r2SCAN run on Hf2TiCN2 (P3m1, no. 156), neutral point defect V_Hf (next to 6 N), 24-atom cell, μ_i = μ_i(pure element) finished: formation enthalpy = 2.98 eV
r2SCAN run on TaVSi4 (F222, no. 22) finished: N(E) within ~0.4 eV of E_F = 0.343 states/eV per atom
PBE run on delafossite silver indium oxide, neutral point defect Ag_In, 28-atom host supercell finished: average outward relaxation of the first-neighbor shell around the defect = 0.034 Å, maximum atomic displacement in the host lattice = 0.034 Å
PBE+D3(BJ) run on PtS2 (platinum disulphide) (P-3m1, no. 164), 2D sheet, thickness 1 layer finished: calculated smallest valence-to-conduction band gap at the same k-point = 1.929 eV
r2SCAN+SOC run on CuSn4 (Ccce), (110) surface, 5.6 Å film finished: workfunction = 4.41 eV
r2SCAN run on Hf3S2Se2Te2, neutral point defect V_S in a sheet, 27-atom host supercell finished: workfunction = 4.66 eV
HSE06 run on InGaSe3 (R3m, no. 160) finished: calculated smallest valence-to-conduction band gap at the same k-point = 1.231 eV
HSE06+D4 run on 15R-ZnS (R3m), (11-20) surface, 3.8 Å film finished: calculated E_g = 4.10 eV [observed: bulk ZnS (sphalerite, F-43m): band gap 3.6 eV]